First-principles data

| formula | space group | case | method | remark | result |
|---|---|---|---|---|---|
| Sr2YTcO6 | P21/c | - | r2SCAN | - | shortest Tc–O bond length 1.94 angstrom; shortest Y–O bond length 2.20 angstrom; shortest Sr–O bond length 2.54 angstrom |
| EuYbPd2Pb4 | Amm2 | 151Eu Mössbauer resonance | r2SCAN | - | Eu Mössbauer isomer shift with respect to EuF3 -10.5 mm/s; signed quadrupole coupling constant (QCC) of Eu -7.76 mm/s; V_zz(Eu) -6.18 ×10²¹ V/m²; quadrupole asymmetry parameter for europium 0.49 |
| NaAlNb(PO4)3 | R3c | - | r2SCAN | - | V_zz(P) -3.57 ×10²¹ V/m²; quadrupole asymmetry parameter for phosphorus 0.51 |
| Mn2IrTe6 | P-31m | - | r2SCAN+rVV10 | - | shortest Ir–Te bond length 2.67 angstrom; shortest Mn–Te bond length 2.71 angstrom |
| BaV(BO3)2 | R-3 | - | HSE06 | - | theoretical bandgap energy 2.74 eV |
| YIr2 | P63/mmc | - | r2SCAN | - | absorption cross section per unit volume of a small sphere in water from 400 to 700 nm 11 μm²/μm³; absorption cross section per unit volume of a small sphere in water from 700 to 1350 nm 3.6 μm²/μm³ |
| Cs2HgF4 | I4/mmm | - | r2SCAN | - | band-gap shift per unit pressure -81.4 meV/GPa; theoretical change in band gap per unit volumetric strain 2.74 eV; theoretical slope of the minimum direct gap vs. ln(V/V_0) -0.69 eV; modulus of hydrostatic compression 33.7 GPa |
| KRuBr5 | P-1 | - | r2SCAN+rVV10 | - | atomic volume 28.8 Å³ per atom |
| CuTiO3 | P-1 | - | HSE06 | - | max. abs. magnetic moment per Cu atom (within atomic spheres) 0.75 Bohr magnetons; max. abs. magnetic moment per O atom (within atomic spheres) 0.11 Bohr magnetons |
| Ba4YCuW2O12 | P4/mmm | - | r2SCAN | - | m* of holes parallel to the (001) plane 1.2 mₑ; hole effective mass along [001] 11 mₑ |
| Cu17Mg7O24 | Pmm2 | - | HSE06 | - | theoretical bandgap energy 2.78 eV |
| whewellite (CaC2O4·H2O) | - | - | r2SCAN+rVV10 | - | Bader partial charge averaged over Ca sites 1.67 e; Bader partial charge averaged over H sites 0.63 e; Bader partial charge averaged over C sites 1.75 e; Bader partial charge averaged over O sites -1.28 e |
| TlPu3Br8 | R-3m | - | HSE06 | - | theoretical band gap in one spin channel 5.01 eV |
| YF3 | Cmcm | - | r2SCAN | - | bulk modulus B_0 117 GPa |
| Ca2Rh5Sn4 | Fmmm | - | r2SCAN | - | Bader partial charge averaged over Ca sites 1.45 e; Bader partial charge averaged over Rh sites -0.84 e; Bader partial charge averaged over Sn sites 0.32 e |
| YAu6Al | C2/m | - | r2SCAN | metallic, and in good metals electrons carry most of the heat | B/G 5.47; longitudinal elastic wave velocity (v_l) 3.23 km/s; shear sound velocity 1.24 km/s; average elastic wave velocity v_m 1.41 km/s; θ_Debye 159 K; amorphous limit of the lattice thermal conductivity 0.46 W/m·K |
| MoCr5Si2 | P-4m2 | - | r2SCAN | - | per-atom electron population of the occupied Mo(4d) states 5.4; occupied Mo 4d band center relative to the Fermi level -3.20 eV; per-atom electron population of the occupied Cr(3d) states 5.2; occupied Cr 3d band center relative to the Fermi level -2.42 eV; per-atom electron population of the occupied Si(3p) states 3.0; occupied Si 3p band center relative to the Fermi level -4.39 eV |
| Ag5Zn4Al | P4/mmm | - | r2SCAN | - | shortest Ag–Zn bond length 2.71 angstrom; shortest Ag–Al bond length 2.74 angstrom |
| La4CSeS2 | P2/m | - | r2SCAN+rVV10 | - | Bader partial charge averaged over La sites 1.62 e; Bader partial charge averaged over C sites -2.10 e; Bader partial charge averaged over Se sites -1.42 e; Bader partial charge averaged over S sites -1.48 e |
| Ti3TaIr12 | P4/mmm | - | r2SCAN | - | absorption cross section per unit volume of a small sphere in water from 400 to 700 nm 5.5 μm²/μm³; absorption cross section per unit volume of a small sphere in water from 700 to 1350 nm 4.3 μm²/μm³ |
| Cu2MgSiSe4 | I-42m | - | HSE06 | - | theoretical bandgap energy 2.01 eV |
| Sc2Pt2Sn | C2/c | - | r2SCAN | - | DOS at E_F with SOC 0.48 per eV per atom |
| FeTiF6 | P-1 | - | r2SCAN+U shifted to the HSE06 gap | - | refractive index at 589 nm for light polarized at 43° to b 1.63; refractive index for 589 nm light polarised at an angle of 45° to the a-axis 1.84; n (λ = 589 nm, E at 46° to c) 1.91 |
| SrCa2MoO6 | P21/c | - | r2SCAN | - | per-atom electron population of the occupied Mo(4d) states 3.3; mean energy of the filled molybdenum 4d states measured from the valence band edge -3.97 eV; per-atom electron population of the occupied O(2p) states 5.1; mean energy of the filled oxygen 2p states measured from the valence band edge -1.78 eV |